Simulation summary

Compound	Symmetry	System	Method	Result	measured
MgScAlO4	R3m	-	r2SCAN meta-GGA	LTC in the direction of easiest heat flow at 300 K from the phonon Boltzmann equation at the r2SCAN level 26.22 W m⁻¹ K⁻¹	-
GeSiS3	P21/c	-	Meep, on r²SCAN+rVV10 with the gap of HSE06	metalens zone efficiency at 532 nm 67.6 %	-
Ge8Te7S	R3m	-	r²SCAN+rVV10, quasi-harmonic to first order	average linear CTE at 300 K (r2SCAN) 13.6 10⁻⁶/K; average linear thermal expansion coefficient from 300 to 1000 K calculated with r2SCAN 13.7 10⁻⁶/K; r2SCAN Grüneisen parameter γ at 300 K 0.94; constant-volume thermal pressure coefficient at 300 K from the r2SCAN functional 1.43 MPa/K	-
Ti3Se2S4	P3m1	-	r²SCAN+rVV10	magnetization M 0.00 μ_B/atom	-
Ca7Tl3O2	Cmmm	(001)-oriented surface	r²SCAN+rVV10	surface energy 0.97 J/m²	-
PbCl2-type calcium fluoride	-	(001)-oriented surface	r²SCAN+rVV10	surface energy 0.83 J/m²	CaF2 (fluorite, Fm-3m): surface energy 0.45 J/m² (controlled cleavage)
SrY2O4	Pnma	-	HSE06 hybrid DFT	largest principal value of the lattice thermal conductivity tensor at 300 K (HSE06, phonon BTE) 6.68 W m⁻¹ K⁻¹	-
ZrNbC2	R-3m	-	r2SCAN meta-GGA	r2SCAN plasma frequency 5.69 eV; r2SCAN resistivity of a square wire of width 8 nm at 300 K 35.0 μΩ cm; Ziman resistivity ρe-ph at T = 77 K (r²SCAN) 2.10 μΩ cm; Drude mean free time of electrons at 300 K from the r2SCAN functional 6.6 fs; temperature coefficient of the phonon-limited resistivity at 300 K in r2SCAN 0.449 % per K; resistivity anisotropy ρ_max/ρ_min (r2SCAN) 1.19	-
Mg3IrO6	R-3	(11-20)-oriented surface	r2SCAN meta-GGA	surface energy 1.24 J/m²	-
YPtAs	P63/mmc	-	rev-vdW-DF2	calculated density 9.90 g/cm3; energy relative to competing phases -12 meV per atom; density of states at the Fermi level 0.22 per eV per atom	-
Ti5Ga3O	P63/mcm	gap: HSE06, wavelength: 248, period: 100, width: 30, height: 150	Meep, on PBEsol	wire-grid polarizer extinction ratio at 248 nm 30.0 dB; 248 nm transmittance as a wire-grid polarizer 44 %	-
ScAl3N4	I-42m	-	HSE06 hybrid DFT	E_form -1.48 eV atom⁻¹	-
Ti3InC2 MAX phase	-	-	r2SCAN meta-GGA	magnetization M 0.00 μ_B/atom	-
ZnIn2GeAs4	I-42m	temperature: 300, grain: 20, mass of: Zn, mass: 112.4	Boltzmann equation in r²SCAN+rVV10, with Zn's mass set to 112.4	average lattice thermal conductivity at 300 K for a grain size of 20 nm (BTE, r2SCAN, atomic mass of one element modified) 2.19 W m⁻¹ K⁻¹	-
MgZrN2	I41/amd	-	PBEsol, with the gap widened to HSE06's	electronic dielectric constant with a scissor shift to the HSE06 band gap 7.8; static dielectric constant with the band gap corrected to the HSE06 value 54.2	-
Y2V3O9	P21	-	r²SCAN+U	average volume per atom 11.4 Å³/atom	-